First-principles data

## Ca6Mg2Sb2Te5 (space group R-3m, #166)
r2SCAN+rVV10 results
K0: 42 GPa

## TaIBr3 (0 0 1) (space group C2/m, #12), against: TiO2
band alignment (HSE06, as a correction to r2SCAN+rVV10) results
HSE06 conduction band offset at the most stable surface relative to rutile TiO2: 0.22 eV
hole barrier Φh from rutile TiO2 at the HSE06 level: -1.81 eV
lowest energy barrier for charge injection from rutile-phase TiO2 with the HSE06 hybrid functional: -1.81 eV